Calculated properties

With BEEF-vdW, we obtain for ordered Ta0.5Nb1.5Ni in Fmm2, No. 42 an E_f of -0.2 eV/atom.
With r2SCAN+rVV10, we obtain for ScAlTa2O8 in P2/m an E_f of -3.3 eV/atom.
Calculations on CuTaAl6 in P4/mmm with hybrid DFT (HSE06) (remark: doubtful: it includes the strain energy of another functional's geometry) yield an E_f of -0.1 eV/atom.
With rMS-RPBEl, we obtain for Nb2CSi in Pmm2, No. 25 an E_f of -0.2 eV/atom.
Calculations on NaLi3Zr2Se6 in C2 with LAK (remark: doubtful: it includes the strain energy of another functional's geometry) yield an E_f of -1.5 eV/atom.
Calculations on CaYAuAg in F-43m with rev-vdW-DF2 yield an E_f of -0.6 eV/atom.
Calculations on AgCaYF6 in P3, No. 143 with WC yield an E_f of -3.4 eV/atom.
With r2SCAN+SOC, we obtain for Rb2NaInI2Cl2 in P2/m, No. 10 an E_f of -1.6 eV/atom.
Calculations on BaGaAlSe4 in P4/nbm, No. 125 with PET-OMat-S (machine-learned potential) yield an E_f of -1.2 eV/atom.
With DFT-PBEsol, we obtain for BiAlPAs in R3m an E_f of 0.0 eV/atom.
With RPA@r2SCAN, we obtain for MoW3 in P4/mmm an E_f of 0.0 eV/atom.
With r2SCAN+D4, we obtain for InHOS in P21/m, No. 11 (remark: doubtful: it includes the strain energy of another functional's geometry) an E_f of -1.2 eV/atom.